First-principles data

| Formula | Space group | System | Method | Remark | Result |
|---|---|---|---|---|---|
| Ca2YAu3 | Cmmm | neutral Ca vacancy, 24-atom cell | r²SCAN+SOC | - | D(E) averaged from about 0.4 eV below to about 0.4 eV above EF 0.594 states/eV per atom |
| In5Sn2Bi4 | P2/m | (001) slab, 11.0 Å thick film | HSE06 | - | vacuum work function 4.1 eV |
| ordered W0.5Mo0.5Rh | I4/mmm | neutral Rh vacancy, simulation box of 32 atoms | r2SCAN | - | average nearest-neighbor outward relaxation at the defect site -0.035 Å; maximum atomic displacement in the host lattice 0.090 Å |
| HfTa2VC3 | R3m | neutral C vacancy (next to 6 Ta), simulation box of 28 atoms | PBEsol | - | D(E) averaged from about 0.4 eV below to about 0.4 eV above EF 0.545 states/eV per atom |
| UCo2Ge2 | Cmmm | Sb replacing Ge (site 1 of 2), 1 in every 12 substituted | PBEsol | - | D(E) averaged from about 0.4 eV below to about 0.4 eV above EF 1.647 states/eV per atom; spin polarisation near the Fermi level 3.41 %; net magnetic moment of the simulation cell (spin only) 6.974 Bohr magnetons; maximum site-projected spin moment 1.723 Bohr magnetons |
| As2Te5 | C2/m | neutral Te self-interstitial, simulation box of 35 atoms | r²SCAN+D3(BJ) | - | D(E) averaged from about 0.4 eV below to about 0.4 eV above EF 0.263 states/eV per atom |
| Al7NAs6 | R3 | Mg replacing Al (site 1 of 3), 1 in every 21 substituted | HSE06 | doubtful | net magnetic moment of the simulation cell (spin only) 1 Bohr magnetons |
| Ti5Zn2Ga5 | C2/m | neutral Ti vacancy (next to 6 Ga, 2 Ti and 4 Zn), vs. pure elements, 36 atoms/cell | optPBE-vdW | doubtful: it includes the strain energy of another functional's geometry | E_f 1.8 eV |
| PtAlO4 | I41md | N replacing O (next to 2 Al and 1 Pt), 1 in every 16 substituted | HSE06 | - | D(E) averaged from about 0.4 eV below to about 0.4 eV above EF 0.316 states/eV per atom |
| La3CSb | P63/mmc | Pb replacing Sb, 1 in every 6 substituted | r2SCAN | - | D(E) averaged from about 0.4 eV below to about 0.4 eV above EF 0.800 states/eV per atom |
| CuAg3Zn2Sn2S8 | P1 | - | PET-OMat-S (machine-learned potential) | - | transverse elastic wave velocity in the polycrystal 1.976 km/s; Debye temperature derived from elastic moduli 233.1 K |
| MnIr2Al4 | - | film, in (0001) orientation,, around 13 Å in thickness, indices relative to the ordered structure's axes, outermost Al exchanged for Sn | LDA | - | D(E) averaged from about 0.2 eV below to about 0.2 eV above EF 0.616 states/eV per atom; spin polarisation near the Fermi level -17.62 %; maximum site-projected spin moment 2.693 Bohr magnetons |
| Ba2AlTe4 | P21/m | neutral Al vacancy, vs. pure elements, 28 atoms/cell | AM05 | doubtful: it includes the strain energy of another functional's geometry | E_f 3.3 eV |
| InSb5Te9 | P1 | neutral Sb on the Te site (site 5 of 9), vs. pure elements, 30 atoms/cell | r²SCAN+D3(BJ) | - | E_f 1.0 eV |
| SrGeF | - | film, in (11-20) orientation,, slab thickness of about 8 Å, surface indexed in the ordered cell | PBEsol | - | electron affinity χ 2.9 eV |
| Ca2Pd3Ga | R-3m | neutral Pd vacancy, vs. pure elements, 24 atoms/cell | PBEsol | - | E_f 2.1 eV |